DFT results

| Crystal | Symmetry | Case | Theory | Result |
|---|---|---|---|---|
| Ti5ZnGa2 | I4/mmm | (100) surface, 7.9 Å film | r²SCAN | mean distance to the nearest neighbour 2.715 Å; distance between the film's outermost nuclei 6.222 Å; shortest distance between two atoms 2.658 Å |
| Cs2BaCd2Te4 | C2/m | (010) surface, 4.7 Å film | r²SCAN | mean distance to the nearest neighbour 3.025 Å; distance between the film's outermost nuclei 4.999 Å; shortest distance between two atoms 2.684 Å |
| cubic SrBaSi | F-43m | (110) face, 10.9 Å slab | r²SCAN | mean distance to the nearest neighbour 3.242 Å; distance between the film's outermost nuclei 8.599 Å; shortest distance between two atoms 3.126 Å |
| Cd3Se2Te | Imm2 | (010) surface, 13.2 Å film | HSE | mean distance to the nearest neighbour 2.651 Å; distance between the film's outermost nuclei 11.48 Å; shortest distance between two atoms 2.600 Å |
| BiTaTi₂ | - | (110)-oriented film, around 12 angstroms thick, outermost bismuth swapped out for arsenic | GGA-PBEsol | mean distance to the nearest neighbour 2.761 Å; height between the outermost atoms 9.881 Å; distance from a replaced site to the nearest atom of the rest of the film 2.881 Å |
| tetragonal Co₅Rh₄ | I4/mmm | (110) face, 10.8 Å slab | GGA-PBEsol | mean distance to the nearest neighbour 2.449 Å; distance between the film's outermost nuclei 8.956 Å; shortest distance between two atoms 2.385 Å |
| cubic ZnNiY₂ | Fm-3m | (110) face, 12.1 Å slab | r²SCAN | mean distance to the nearest neighbour 2.839 Å; distance between the film's outermost nuclei 9.920 Å; shortest distance between two atoms 2.659 Å |
| monoclinic Zr₃HfMg₂N₆ | C2/m | (010) face, 9.5 Å slab | r²SCAN | mean distance to the nearest neighbour 2.149 Å; distance between the film's outermost nuclei 7.851 Å; shortest distance between two atoms 2.107 Å |